[DFT (PBE)] CuKTe (space group No. 63): total magnetic moment per atom = 0.0 μB per atom
[r2SCAN+rVV10] Ca2Rb7Se16Y7 (space group No. 160): total magnetic moment per atom = 0.0 μB per atom
[r2SCAN meta-GGA] GaIrY (space group No. 62): total magnetic moment per atom = 0.0 μB per atom
[r2SCAN+U] F6SnV (space group No. 148) (remark: the magnetic order is undecided): total magnetic moment per atom = 0.4 μB per atom